First-principles data

B2SnTa3 [P6_3/mmc] by r²SCAN => Ta 5d PDOS at E_F (states/eV/Ta atom) 0.46, Sn 5s PDOS at E_F (states/eV/Sn atom) 0.009, Sn 5p PDOS at E_F (states/eV/Sn atom) 0.15, B 2p PDOS at E_F (states/eV/B atom) 0.056
RhY6Zn [I4/mmm] by r²SCAN (remark: metallic, and in good metals electrons carry most of the heat) => Pugh's ductility index (B/G) 1.97, longitudinal wave speed c_L 4.14 km/s, S-wave velocity V_S 2.28 km/s, Debye sound velocity v_D 2.54 km/s, Debye temperature (Θ_D) 250 K, minimal lattice thermal conductivity (k_min) 0.53 W/mK